Computed values

With r2SCAN-D4//ωB97X-D3(BJ), we obtain for the gas-phase dissociative ionization e⁻ + GeCl3(SMe) → GeCl3⁺ + SMe + 2 e⁻ (remark: not checked against measurements) a 0 K thermochemical limit for the reaction of 11.47 eV.

Calculations on the gas-phase electron-impact dissociative ionization e + AlH2Br → AlH2⁺ + Br + 2e with B2GP-PLYP-D3(BJ)//ωB97X-D3(BJ) (remark: not checked against measurements) yield a 0 K thermochemical limit for the reaction of 11.45 eV.

With CCSD(T)//ωB97X-D3(BJ), we obtain for the gas-phase dissociative ionization e⁻ + OsI3 → OsI2⁺ + I + 2 e⁻ (remark: not checked against measurements) a 0 K thermochemical limit for the reaction of 10.59 eV.

With B2GP-PLYP-D3(BJ)//ωB97X-D3(BJ), we obtain for the gas-phase dissociative ionization e⁻ + SiMe2(NEtMe) → SiMe(NEtMe)⁺ + CH3 + 2 e⁻ (remark: not checked against measurements) a 0 K thermochemical limit for the reaction of 9.36 eV.

With r2SCAN-D4//ωB97X-D3(BJ), we obtain for the gas-phase dissociative ionization e⁻ + Si(allyl)(OMe)3 → Si(OMe)3⁺ + allyl + 2 e⁻ (remark: not checked against measurements) a 0 K thermochemical limit for the reaction of 9.25 eV.

Calculations on the gas-phase electron-impact dissociative ionization e + WH2Cl → WHCl⁺ + H + 2e with B2GP-PLYP-D3(BJ)//ωB97X-D3(BJ) (remark: not checked against measurements) yield a 0 K thermochemical limit for the reaction of 11.04 eV.

Calculations on ion-pair production in the gas phase (e + YCl2I → YCl2⁺ + I⁻ + e) with PBE0-D3(BJ)//ωB97X-D3(BJ) (remark: not checked against measurements) yield a 0 K thermochemical limit for the reaction of 7.44 eV.

With PBE0-D3(BJ)//ωB97X-D3(BJ), we obtain for the reaction SiH2(OH)(g) + e⁻ → SiH2⁺(g) + OH⁻(g) + e⁻ (remark: not checked against measurements) a 0 K thermochemical limit for the reaction of 11.67 eV.

With PBE0-D3(BJ)//ωB97X-D3(BJ), we obtain for the gas-phase dissociative ionization e⁻ + SH(OEt) → SH + OEt⁺ (rearranged) + 2 e⁻ (remark: not checked against measurements) a 0 K thermochemical limit for the reaction of 8.80 eV.

With B2GP-PLYP-D3(BJ)//ωB97X-D3(BJ), we obtain for dissociative electron attachment to gas-phase TiOI2 yielding TiOI⁻ + I (remark: not checked against measurements) a 0 K thermochemical limit for the reaction of 1.78 eV.

Calculations on the gas-phase electron-impact dissociative ionization e + WCl2Br3 → WClBr3⁺ + Cl + 2e with r2SCAN-D4//ωB97X-D3(BJ) (remark: not checked against measurements) yield a 0 K thermochemical limit for the reaction of 10.56 eV.

Calculations on the gas-phase dissociative ionization e⁻ + InMe2(OSiH3) → InMe(OSiH3) + CH3⁺ + 2 e⁻ with B2GP-PLYP-D3(BJ)//ωB97X-D3(BJ) (remark: not checked against measurements) yield a 0 K thermochemical limit for the reaction of 12.33 eV.

With B2GP-PLYP-D3(BJ)//ωB97X-D3(BJ), we obtain for the gas-phase dissociative electron attachment e⁻ + Te(CF3)Cl → TeCl⁻ + CF3 (remark: not checked against measurements) a 0 K thermochemical limit for the reaction of -0.28 eV.

Calculations on O–H bond cleavage on electron attachment to gas-phase OH giving H⁻ and neutral O with B2GP-PLYP-D3(BJ)//ωB97X-D3(BJ) (remark: not checked against measurements) yield a 0 K thermochemical limit for the reaction of 3.76 eV.

With r2SCAN-D4//ωB97X-D3(BJ), we obtain for the gas-phase dissociative electron attachment e⁻ + SiMe3(dmp) → SiMe2(dmp) + CH3⁻ (dmp: 3-dimethylaminopropyl) (remark: not checked against measurements) a 0 K thermochemical limit for the reaction of 3.70 eV.

With PBE0-D3(BJ)//ωB97X-D3(BJ), we obtain for the gas-phase dissociative electron attachment e⁻ + RuO → Ru + O⁻ (remark: not checked against measurements; an atom's spin-orbit lowering may be too small) a 0 K thermochemical limit for the reaction of 3.30 eV.

With PBE0-D3(BJ)//ωB97X-D3(BJ), we obtain for dissociative electron attachment to gas-phase Ge(O)H2 yielding GeH2⁻ + O (remark: not checked against measurements) a 0 K thermochemical limit for the reaction of 3.28 eV.

With r2SCAN-D4//ωB97X-D3(BJ), we obtain for the gas-phase ion-pair formation e⁻ + SnH(OMe)2 → SnH(OMe)⁻ + OCH3⁺ (rearranged) + e⁻ (remark: not checked against measurements) a 0 K thermochemical limit for the reaction of 8.19 eV.

With r2SCAN-D4//ωB97X-D3(BJ), we obtain for the gas-phase dissociative ionization e⁻ + Mo(C6H6)(CO)2 → Mo(CO)2 + C6H6⁺ + 2 e⁻ (remark: not checked against measurements; a ground state's spin is unsure) a 0 K thermochemical limit for the reaction of 11.85 eV.

Calculations on the gas-phase electron-impact dissociative ionization e + YOBr → YBr⁺ + O + 2e with B2GP-PLYP-D3(BJ)//ωB97X-D3(BJ) (remark: not checked against measurements) yield a 0 K thermochemical limit for the reaction of 13.15 eV.

With ωB97M-V//ωB97X-D3(BJ), we obtain for the gas-phase dissociative ionization e⁻ + As(NMe2)2 → As(NMe2)⁺ + NMe2 + 2 e⁻ (remark: not checked against measurements) a 0 K thermochemical limit for the reaction of 9.16 eV.

With ωB97M-V//ωB97X-D3(BJ), we obtain for the gas-phase ion-pair formation e⁻ + Ru(allyl)Br(CO)3 → RuBr(CO)3⁻ + allyl⁺ + e⁻ (remark: not checked against measurements) a 0 K thermochemical limit for the reaction of 7.96 eV.

With PBE0-D3(BJ)//ωB97X-D3(BJ), we obtain for the gas-phase dipolar dissociation e⁻ + RhH(CO)3 → RhH(CO)2⁻ + CO⁺ + e⁻ (remark: not checked against measurements) a 0 K thermochemical limit for the reaction of 14.30 eV.

Calculations on the gas-phase dissociative ionization e⁻ + SbMe2(NCO) → SbMe2 + NCO⁺ + 2 e⁻ with PBE0-D3(BJ)//ωB97X-D3(BJ) (remark: not checked against measurements) yield a 0 K thermochemical limit for the reaction of 15.21 eV.